Calculated properties

Formula, Symmetry, Case, Functional, Remark, Result
Ti4Mo3, "C2/m, #12", "(001) slab, thickness t = 10.4 Å", PBEsol, -, density of states within about 0.2 eV of the Fermi energy 1.169 states/eV per atom
InSnBi, "P3m1, #156", "(11-20) slab, thickness t = 5.1 Å", HSE12s, doubtful: it includes the strain energy of another functional's geometry, surface formation energy 0.3 J/m^2
Zr2Ir2SiGe, "Pmn2_1, #31", -, PBEsol, -, atomic volume 16 Å^3/atom
Zr6NbC7, "R-3m, #166", "neutral vacancy on the zirconium sublattice (site 1 of 3), 42 atoms per supercell", HSE06, doubtful: the cell's symmetry or starting geometry may have kept it from a lower structure, density of states within about 0.4 eV of the Fermi energy 0.218 states/eV per atom
FeCu4S4, "I-42m, #121", "iron-site manganese, 1/4 substitution", LDA, -, density of states within about 0.4 eV of the Fermi energy 0.416 states/eV per atom; near-EF spin polarization 48.61 %; net spin magnetic moment per cell 14.99 μ_B; maximum spin magnetic moment on a single atom 3.159 μ_B
In7GaSe7S, Pm, "neutral In vacancy (site 6 of 7), 32-atom cell", r²SCAN+D3(BJ), -, average nearest-neighbor outward relaxation at the defect site -0.372 Å; maximum atomic displacement in the host lattice 1.166 Å
Ti3Mo2Al, P4/mmm, "neutral N interstitial, 24-atom cell, from the pure elements", r²SCAN+rVV10, -, formation enthalpy -2.2 eV
Ca3MgO4, Pmmm, "neutral O vacancy (site 3 of 3), 32-atom cell, from the pure elements", LAK, doubtful: it includes the strain energy of another functional's geometry, formation enthalpy 7.1 eV
Sr2Rh3Zn, "R-3m, #166", -, SCAN, -, density of states within about 0.4 eV of the Fermi energy 0.858 states/eV per atom
ScAg2Zn, Cmcm, "(010) surface, 10.2 Å film", r2SCAN, -, WF 3.5 eV
Mg7Sn, "I4/mmm, #139", -, BEEF-vdW, -, calculated band gap Eg 0.0 eV
Mg2Zn5S6Se, "R3m, #160", "zinc-site copper (site 5 of 5), 1/15 substitution", r2SCAN, "doubtful: the moment doesn't fit the electron count, so bands are partly filled on this k-mesh", net spin magnetic moment per cell 0.745 μ_B; maximum spin magnetic moment on a single atom 0.277 μ_B
HfNiRu5Zn, "Amm2, #38", -, MACE-MPA-0 (machine-learned potential), -, atomic volume 14 Å^3/atom
Cs2InCrI6, "Fm-3m, #225", "(110) slab, thickness t = 8.3 Å", PBEsol, not the ground state, CBM depth below vacuum 4.5 eV
Ta2SnO6, "C2/m, #12", -, r²SCAN+rVV10, -, effective mass of electrons 0.95 mₑ
Hf5AgSn3, P63/mcm, "Ti substituting for Hf (7-fold site), 1 in 20", PBEsol, -, ΔE_sub 0.1 eV
Pd5Al3, "P6_3/mcm, #193", "neutral vacancy on the aluminum sublattice, 32-atom supercell, Al-rich conditions", PET-OMAD-S (machine-learned potential), -, formation enthalpy 2.6 eV
La2Pd3AgP4, P-4m2, -, PBEsol, -, stiffness matrix element C33 198.0 GPa; stiffness matrix element C44 59.69 GPa; isotropic Poisson ratio (VRH) 0.329
Mn3GeC, "I4/mcm, #140", -, r2SCAN, doubtful, formation energy -0.1 eV/atom
CsCaI3 (caesium calcium iodide), "Cmcm, #63", "iodine-site bromine (5-fold site), 1/18 substitution", MACE-MPA-0 (machine-learned potential), -, ΔE_sub -0.6 eV
Hf2TiNi, "P4/mmm, #123", "(110) slab, thickness t = 4.4 Å", PBEsol, -, WF 3.9 eV
Pt3Al2, "P6_3/mmc, #194", -, PBEsol, -, incompressibility 179 GPa
Hf6In2N, P-3m1, "(0001) surface, 15.3 Å film", r2SCAN, -, mean nearest-neighbour distance 2.425 Å; geometric slab thickness excluding atomic radii 13.08 Å; shortest interatomic contact 2.203 Å
Ti3AgTe6, "R-3, #148", "(11-20) slab, thickness t = 6.6 Å", PBEsol, -, mean nearest-neighbour distance 2.675 Å; geometric slab thickness excluding atomic radii 5.813 Å; shortest interatomic contact 2.619 Å
Ta3Pd, "Cmmm, #65", "(010) slab, thickness t = 11.0 Å", r2SCAN, -, density of states within about 0.2 eV of the Fermi energy 0.932 states/eV per atom
FrICl2, "R-3m, #166", "(10-10) slab, thickness t = 10.9 Å", HSE06, -, surface formation energy 0.1 J/m^2
La4Au2Ag3, "P-3m1, #164", "(10-10) slab, thickness t = 8.8 Å", PET-OMAD-S (machine-learned potential), -, surface formation energy 1.0 J/m^2
Fe6CoPt2Ni, "P4mm, #99", -, SevenNet-l3i5 (machine-learned potential), -, lowest optical-branch frequency at the BZ center (negative for an imaginary mode) 44.49 1/cm
Hf2CuZn6, "P-3m1, #164", "neutral zinc antisite on the hafnium site, 27-atom cell, chemical potentials of the pure elements", r²SCAN-L, doubtful: it includes the strain energy of another functional's geometry, formation enthalpy 1.2 eV
CdHg3Zn2S6, "P3m1, #156", "zinc-site aluminum (site 1 of 2), dopant: Al, 12.5%", HSE06, -, calculated maximum gap around the Fermi energy 1.000 eV; calculated gap between the highest occupied and lowest unoccupied levels 0.000 eV
NaLiPdZnO4, P2/m, -, PBEsol, -, atomic volume 10 Å^3/atom
YB4 (yttrium tetraboride), "P4/mbm, #127", "yttrium-site zirconium, 1/8 substitution", r2SCAN, -, density of states within about 0.4 eV of the Fermi energy 0.113 states/eV per atom